Simulation summary

PBEsol, with HSE06's band energies predicts that calcite-type BGaO3 (space group No. 167) (carriers: electrons) has a percentage of n-type resistivity due to acoustic-phonon scattering, rounded to the nearest 5% of 5 % and a DOS effective mass m*d of electrons with HSE06 band energies of 0.67 m0.